DFT results

formula, symmetry, case, method, remark, "relaxation energy (charge -1, from the geometry of charge 0) [eV]", "Huang Rhys factor (charge -1, from the geometry of charge 0)"
β-Si3N4, P63/m, "Ge on Si's site, net spin 0 μB at charge 0 and 1 μB at charge -1", r2SCAN, one charge is never the lowest (negative U); from an extrapolated curve; such values missed their lab check, 1.18, 26